{"compound": "monoclinic IrGaO4", "space_group": "P21/c, monoclinic", "method": "r²SCAN", "electronic density of states at the Fermi level N(EF) [per eV per atom]": 0.085}